Calculated properties

Within rev-vdW-DF2, a 2D sheet of Fe₂AsI [P4mm, #99] (thickness of 2 layers) is found to have a DOS near EF (about ±0.2 eV) of 0.673 states/eV per atom, a degree of spin polarisation around EF of 7.49 % and a largest atomic spin magnetic moment of 2.358 μB.

ordered Cs₁.₅Rb₂.₅PbCl₆ [R32, #155] was studied in GGA-PBE, where its ΔHf equals -1.79 eV per atom.

Within GGA-PBE, Zn_Al in TiNbRu₄Al₂ [R3̄m, #166] (on 1 of 8 sublattice sites) (remark: doubtful: it includes the strain energy of another functional's geometry) is found to have a substitution energy E_sub of 1.77 eV.

Within GGA-PBEsol, Fᵢ⁰ in wurtzite GaAs [P6₃mc, #186] (simulation box of 36 atoms) is found to have a largest displacement of a host atom of 0.199 Å.

Within PBEsol+D3(BJ), ordered InTe₀.₅Se₀.₅ [Pmn2₁, #31] is found to have an effective mass of electrons of 0.19 m_e.

A neutral He interstitial in GeSi3O8 [Cmmm] (24-atom cell) was studied in r2SCAN meta-GGA, where its computed largest energy gap near the Fermi level equals 4.842 eV and its computed E_LUMO − E_HOMO equals 4.842 eV.

Within GGA-PBE, LaYO₃(112̄0) surface [P3̄m1, #164] (slab thickness = 3.8 Å) is found to have an IP of 4.11 eV.

Within GGA-PBEsol, the (11-20) surface of Al2PAs [R3m] (3.9 Å film) is found to have a surface energy per unit area of 0.73 J/m^2.

The (100) surface of BVS4 [I-4] (10.1 Å film) was studied in PET-MAD-S 1.6+D3(BJ) (machine-learned potential), where its surface energy per unit area equals 0.40 J/m^2.

Within GGA-PBEsol, YScAlN₃(112̄0) surface [P3m1, #156] (slab thickness = 7.9 Å) is found to have an electron affinity (EA) of 2.54 eV.

InAlO₃ [R3m, #160] was studied in MACE-MPA-0 (machine-learned potential) (remark: without LO-TO splitting), where its highest-frequency Γ mode without LO–TO splitting equals 620 1/cm.

Ta₂N(101̄0) surface [P3̄m1, #164] (slab thickness = 5.4 Å) was studied in GGA-PBE, where its surface energy per unit area equals 3.00 J/m^2.